With DFT (r2SCAN), we obtain for the (001) surface of monoclinic wolframite-type CuWO4 [P2/c] (10.0 Å film) (remark: not the ground state) a γ_surf of 0.98 J/m².

With DFT (PBEsol), we obtain for CdHgZn2Te4 [#8] an effective mass of electrons of 0.04 m_e.

Calculations on the (11-20) surface of MgCd2ZnS4 [R3m] (10.0 Å film) with WC yield an electron affinity χ of 3.84 eV.

With DFT (r2SCAN), we obtain for the (110) surface of CaAuIn2 [#63] (8.4 Å thin film) a mean nearest-neighbour (NN) spacing of 2.841 angstrom, a film thickness measured between the outermost atomic centers of 7.391 angstrom and a minimum interatomic distance of 2.759 angstrom.

With DFT (r2SCAN), we obtain for the point defect S_{Sb} (site 4 of 6) in In5AlSb6 [#156] (site fraction 1/18) an a of 4.589 angstrom, a lattice constant c of 22.35 angstrom, an average distance from the dopant site to its 4 nearest neighbors of 2.654 angstrom and a change in cell volume per atom of -0.574 %.

With hybrid DFT (HSE06), we obtain for the (101) surface of Cs2SCl4Br2 [#139] (11.9 Å thin film) an ionization energy of 6.52 eV.

Calculations on a neutral Si vacancy (site 4 of 7) in SnSi13 [Imm2] (28-atom cell, Si-rich) with DFT (LDA) (remark: doubtful: it includes the strain energy of another functional's geometry) yield a formation energy E_f of 2.42 eV.

Calculations on FeSi-type OsSi [P213] with G0W0+BSE yield a median optical excitation energy of 3.580 eV.

Calculations on a two-dimensional (2D) nanosheet of Ti2CF2 MXene (2 ML) with rVV10 yield a cleavage energy of 0.43 J/m².

With r²SCAN+SOC, we obtain for the point defect N_{O} (site 4 of 4) in Ba3TaSn2O9 [#123] (site fraction 1/18) an electronic DOS in a window of about ±0.4 eV centered on the Fermi energy of 0.045 states/eV per atom.

With BEEF-vdW, we obtain for Hf substituting for Ca in Ca2AuZn4Si3 [P-4m2] (1 in 8) an electronic DOS in a window of about ±0.4 eV centered on the Fermi energy of 0.259 states/eV per atom.

Calculations on the (100) surface of Ti6Ni2N [C2/m] (20.1 Å film) with hybrid DFT (HSE06) yield a calculated electronic band gap of 0.00 eV.